First-principles data

Nb2SeTe2 (space group P21/m, no. 11) by linear response in PBEsol, with spin-orbit coupling -> electron-phonon coupling strength (SOC included) 0.56
tantalum telluride Ta2Te (space group P4/nmm, no. 129) by linear response in PBEsol, with spin-orbit coupling -> electron-phonon coupling strength (SOC included) 0.63
Zr6ReBi2 intermetallic (space group P-62m, no. 189) by linear response in PBEsol, with spin-orbit coupling -> electron-phonon coupling strength (SOC included) 0.88